| formula | system | method | remark | result |
|---|---|---|---|---|
| polar o-HfO<sub>2</sub> co-doped with cation-site V (3.12%) and anion-site N (1.56%) | zero stress, one Hf<sub>31</sub>VO<sub>63</sub>N special quasirandom structure (SQS) | LDA | not checked against measurements | calculated band gap (counting any defect levels) 2.18 eV |
| monoclinic ZrO<sub>2</sub>, space group P21/c, doped with barium (3.12% of cation sites) and containing 1.56% compensating oxygen vacancies | film constrained in plane to the (111) net of the polar phase, biaxially strained by +3%, own lowest-energy orientation, alloy modeled by one Zr<sub>31</sub>BaO<sub>63</sub> SQS | LDA | not checked against measurements | calculated band gap (counting any defect levels) 3.69 eV |
| GaN (wurtzite) | under no external stress | G0W0@r²SCAN on r²SCAN+rVV10 geometries | the same calculation in HSE06 missed its lab check | calculated band gap 3.60 eV |
| RP Sr<sub>4</sub>Ti<sub>3</sub>O<sub>10</sub> | (001) film at -3% biaxial strain, space group Cmce | HSE06 on r²SCAN+rVV10 geometries | not checked against measurements; the Ruddlesden-Popper cell can't hold tilts that may lower it | calculated band gap 3.78 eV |
| tetragonal Hf<sub>0.5</sub>Zr<sub>0.5</sub>O<sub>2</sub>:Ti (P42/nmc, Ti at 6.25% of cations) | film constrained in plane to the (111) net of the polar phase, biaxially strained by +2%, own lowest-energy orientation, alloy modeled by one Hf<sub>15</sub>Zr<sub>15</sub>Ti<sub>2</sub>O<sub>64</sub> SQS | LDA | not checked against measurements; the tetragonal cell is distorted, and is tetragonal only on average | calculated band gap (counting any defect levels) 3.22 eV |
| Hf<sub>0.5</sub>Zr<sub>0.5</sub>O<sub>2</sub> in the polar orthorhombic Pca2_1 phase | +3% biaxially strained (111) film, disorder represented by a single Hf<sub>16</sub>Zr<sub>16</sub>O<sub>64</sub> SQS, concerted polarization flip via Pbcm as the oxygens pass between cations from one side of their plane to the other | HSE06 on r²SCAN+rVV10 geometries | - | calculated band gap (at the transition state) 5.52 eV |
| HfO<sub>2</sub>:Zr (Pca2₁, Zr on 75% of cation sites) | zero pressure, single Zr<sub>24</sub>Hf<sub>8</sub>O<sub>64</sub> SQS realization, lowest switching path found with all atoms free to move independently, 32 f.u. | HSE06 on r²SCAN+rVV10 geometries | - | calculated band gap (at the transition state) 5.89 eV |
| layered hexagonal (held flat) AlN with Sc on 8.33% of the cation sites | stress-free, one quasi-random Al44Sc4N48 cell | r²SCAN | the same calculation in HSE06 missed its lab check | calculated band gap (counting any defect levels) 3.24 eV |
| GaN (wurtzite), Ca content 8.33% and Sn content 8.33% of cation sites | zero stress, one Ga<sub>40</sub>Ca<sub>4</sub>Sn<sub>4</sub>N<sub>48</sub> special quasirandom structure (SQS) | GGA-PBEsol | the same calculation in HSE06 missed its lab check | calculated band gap (counting any defect levels) 1.11 eV |
| GaN in the NaCl (B1) structure containing 25% indium on the metal sites | zero stress, one Ga<sub>36</sub>In<sub>12</sub>N<sub>48</sub> special quasirandom structure (SQS) | r²SCAN+rVV10 | the same calculation in HSE06 missed its lab check | calculated band gap (counting any defect levels) 1.58 eV |
| wurtzite-structure AlN with 6.25% cation-site occupancy by zirconium and 2.08% charge-compensating metal-site vacancies | (0001) film, ε<sub>xx</sub> = ε<sub>yy</sub> = -3%, single SQS cell (Al<sub>44</sub>Zr<sub>3</sub>N<sub>48</sub>) | HSE06 on r²SCAN+rVV10 geometries | this method missed its lab check | calculated band gap (counting any defect levels) 3.68 eV |
| monoclinic HfO<sub>2</sub>, space group P21/c, doped with scandium (6.25% of cation sites) and containing 1.56% compensating oxygen vacancies | film constrained in plane to the (111) net of the polar phase, biaxially strained by 0%, own lowest-energy orientation, alloy modeled by one Hf<sub>30</sub>Sc<sub>2</sub>O<sub>63</sub> SQS | r²SCAN+rVV10 | not checked against measurements; the monoclinic phase is strongly distorted | calculated band gap (counting any defect levels) 4.20 eV |
| In-doped layered hexagonal AlN (16.7% of cation sites, layers held flat) | zero stress, one Al<sub>40</sub>In<sub>8</sub>N<sub>48</sub> special quasirandom structure (SQS) | r²SCAN+rVV10 | the same calculation in HSE06 missed its lab check | calculated band gap (counting any defect levels) 2.72 eV |
| monoclinic (P21/c) ZrO2 with Sr on 3.12% of the cation sites and compensating vacancies on 1.56% of the O sites | clamped to the polar phase's (111) plane at +3% biaxial strain, in its own lowest orientation, one quasi-random Zr31SrO63 cell | GGA-PBEsol | not checked against measurements | calculated band gap (counting any defect levels) 3.59 eV |
| substoichiometric polar Pca2_1 Hf<sub>0.75</sub>Zr<sub>0.25</sub>O<sub>2</sub> with uncompensated oxygen vacancies occupying 1.56% of the O sublattice | stress-free, one SQS (Hf<sub>24</sub>Zr<sub>8</sub>O<sub>63</sub>), homogeneous switching, polar layers become spacers and spacers become polar | HSE06 on r²SCAN+rVV10 geometries | another path to the same state is lower | calculated band gap (at the transition state) 2.43 eV |
| wurtzite ZnO alloyed with Sr at 8.33% of the cation sites | zero stress, single Zn<sub>44</sub>Sr<sub>4</sub>O<sub>48</sub> SQS, homogeneous polarization switching via the nonpolar h-BN-like phase | HSE06 on r²SCAN+rVV10 geometries | - | calculated band gap (at the transition state) 2.80 eV |